1. cubic boron monoarsenide, bismuth at the boron position, charge +2, atom: Bi with 4 As at 2.51 Å, part of the defect: r2SCAN ΔSCF (remark: such values missed their lab check, which had only other elements; one k-point can split like atoms by about 0.3 eV; the frozen core may make Bi's shifts too large) core-level Bi 4f binding-energy shift (relative to Bi on B's site at charge 0) 1.89 eV, initial-state part of the Bi 4f shift (relative to Bi on B's site at charge 0) 1.79 eV, final-state (screening) part of the Bi 4f shift (relative to Bi on B's site at charge 0) 0.10 eV
2. alpha-germanium, sulfur–bismuth complex (S(Ge)–Bi(Ge)), at the measured lattice, charge +1, atom: Bi with 3 Ge at 2.69 Å and 1 S at 3.22 Å, part of the defect: PBEsol ΔSCF on r2SCAN geometries (remark: such values missed their lab check, which had only other elements; one k-point can split like atoms by about 0.3 eV; the frozen core may make Bi's shifts too large) core-level Bi 4f binding-energy shift (relative to Bi on Ge's site at charge +1) -0.54 eV